## InAl2AsSb2 [Cm], (010) surface, 8.7 Å film
HSE06+D3(BJ) results
ionization potential: 5.30 eV

## monoclinic LaTaO4 [P21/c], (001) surface, 7.6 Å film
PBE results
ionization potential: 5.63 eV

## ordered In0.5Ga0.5N(11-20) surface [P3m1], 10.1 Å thick film
HSE06@PBE results
ionization potential: 6.08 eV

## Sb4SeTe5 [P2/m], sheet, 2 layers
HSEsol results
ionization potential: 5.15 eV

## molybdenum trioxide-II [P21/m], sheet, 2L
PBEsol results
ionization potential: 8.45 eV
lab value: MoO3 (Pnma): ionisation energy 9.5 eV

## ordered WS1.5Se0.5 [Cm], sheet, 3L
PBEsol results
remark: doubtful
ionization potential: 5.41 eV

## Sn2SiGe3(11-20) surface [P3m1], H-passivated thin film, t = 6.3 Å
LDA results
ionization potential: 4.56 eV

## HfSnS4(010) surface [Pc], 6.3 Å thick film
PBE0@PBE results
ionization potential: 7.13 eV

## tungsten disulfide, sheet
HSE06 results
ionization potential: 6.13 eV

## In2NP(11-20) surface [P3m1], 7.8 Å thick film
PBE results
ionization potential: 5.26 eV

## Ga3P2As(010) surface [Cm], 11.7 Å thick film
PBE0@PBE results
ionization potential: 5.90 eV

## cotunnite lead fluoride(001) surface, 11.5 Å thick film
PBEsol results
ionization potential: 6.36 eV

## Rb2SnO2(100) surface [P212121], 11.8 Å thick film
PBEsol results
ionization potential: 3.03 eV

## Pb3Sn2SeTe4(100) surface [I4mm], 4.5 Å thick film
PBE results
ionization potential: 4.62 eV

## chalcopyrite silver gallium sulfide(110) surface [I-42d], 6.0 Å thick film
PBEsol results
ionization potential: 6.01 eV

## yttrium niobate(001) surface [P2/c], 7.9 Å thick film
PBEsol results
ionization potential: 7.21 eV